rev-vdW-DF2 gives the transition state of C penetration into the stepped Ru(10-15) surface (between the most favorable site in the first 2.15 Å below the surface and the most favorable one 2.15–4.3 Å down, 1.0 C atoms/nm²) a C local-mode frequency, lower of two normal to the migration path, host frozen of 716 cm^-1 and a higher frequency of the two C modes orthogonal to the reaction coordinate in a rigid host of 879 cm^-1.
rev-vdW-DF2 predicts that the transition state for C diffusion into Si/Ti-terminated TiSi(210) (axes b < c < a, 1.0 C atoms/nm², between its most stable site on the surface and that up to 2.15 Å deep) has a C local-mode frequency, lower of two normal to the migration path, host frozen of 596 cm^-1 and a higher frequency of the two C modes orthogonal to the reaction coordinate in a rigid host of 811 cm^-1.